Simulation summary

When Ni4CaO8 [R-3m, No. 166] is calculated with r2SCAN+U, the temperature derivative of thermal pressure in the a direction at 300 K is 2.1 MPa/K, the thermal pressure coefficient along the b axis at 300 K is 2.1 MPa/K and the thermal pressure coefficient along the c axis at 300 K is 1.5 MPa/K.